DFT results

Crystal  Space group  System  Method  Remark  Isotropic ⁹¹Zr hyperfine coupling a [MHz]
HfZrO4  Pc  C_O-Ta_Hf complex, polar orthorhombic phase, Hf and Zr in alternate (001) planes, charge 0, spin 1/2, on the O site with 2 Hf and 1 Zr at a mean 2.11 Å, about C1 symmetry, nucleus: Zr with 6 O at 2.04 to 2.30 Å and 1 C at 2.26 Å, 2.26 Å from the atom with the most spin  DD-PBE0 on HSE06 geometries  hardly checked against measurements for such a metal; this charge is never the stable one; the isotropic part is numerically unsure by about 3 MHz; the isotropic part lacks core polarization  3.31
monoclinic ZrO2  -  Ge_Zr-N_O complex, charge 0, spin 1/2, on the O site with 3 Zr at a mean 2.09 Å, about C1 symmetry, nucleus: Zr with 6 O at 2.03 to 2.27 Å and 1 N at 2.28 Å, 2.28 Å from the atom with the most spin  HSE06  this charge is never the stable one; the isotropic part is numerically unsure by about 3 MHz; the isotropic part lacks core polarization  14.2